DFT results

Hg5Pd4Te in No. 115 | r2SCAN+rVV10 | volume: 20 Å³/atom